First-principles data

compound & symmetry & case & theory & remark & result \\
\hline
Mn$_{2}$Pd$_{12}$BiSb & I4/mmm, no. 139 & ferromagnetic (101) sheets with alternating magnetization & revTPSS & - & density of states within about 0.4 eV of the Fermi level 0.707 states/eV per atom; largest spin moment on one atom 4.009 μB \\
Ti$_{2}$InTe$_{4}$ & P2/m, no. 10 & - & r2SCAN & - & mean distance from the Ti site to its 6 nearest neighbours 2.789 Å \\
Sr$_{2}$Mg$_{2}$ZnAu$_{3}$In$_{4}$ & Cm, no. 8 & - & SevenNet-l3i5 (machine-learned potential) & - & volume 24.5 Å³/atom \\
Sr$_{2}$CaGa$_{2}$As$_{4}$ & C2/m, no. 12 & - & r2SCAN & - & volume 25.3 Å³/atom \\
Sn$_{2}$HfSe$_{5}$S & Cm, no. 8 & - & r2SCAN+rVV10 & doubtful: it includes the strain energy of another functional's geometry & formation energy -0.83 eV/atom \\
TiNb$_{4}$C$_{4}$ & I4/m, no. 87 & +2% [110] uniaxial strain & vdW-DF-C09 & - & density of states within about 0.2 eV of the Fermi level 0.490 states/eV per atom \\
HgHF & P4/nmm, no. 129 & - & SevenNet-l3i5 (machine-learned potential) & - & formation energy -0.42 eV/atom \\
BaSnV$_{2}$O$_{8}$ & P$\bar{3}$m1, no. 164 & - & LDA+U & - & calculated smallest direct gap 3.461 eV \\
VNi2Te6 & C2/m & at 3 GPa & r2SCAN+D3(BJ) & - & density of states within about 0.2 eV of the Fermi level 0.376 states/eV per atom; spin polarisation near the Fermi level 24.46 %; largest spin moment on one atom 1.935 μB \\
B$_{7}$N$_{2}$P$_{2}$As$_{3}$ & Cm, no. 8 & - & HSE06 & - & mean distance from the B site to its first shell of neighbours 1.866 Å \\
Y8Te3Se & Amm2 & - & r2SCAN & - & lowest optical phonon at the zone centre (negative if imaginary) 39.23 cm⁻¹ \\
InGa2BSb4 & R3m & - & PBEsol & - & bulk modulus 55 GPa \\
MgZrCu$_{4}$ & F$\bar{4}$3m, no. 216 & - & HSE06 & - & calculated band gap 0.00 eV \\
GaGeTe$_{3}$ & P$\bar{3}$1m, no. 162 & - & PET-OMAD-S (machine-learned potential) & doubtful: it includes the strain energy of another functional's geometry & formation energy -0.09 eV/atom \\
RuCo$_{2}$NiSi$_{2}$ & P3m1, no. 156 & - & LDA & - & volume 10.8 Å³/atom \\
Cu$_{2}$ZnGaTe$_{4}$ & Aem2, no. 39 & - & MACE-MPA-0 (machine-learned potential) & - & bulk modulus 45 GPa \\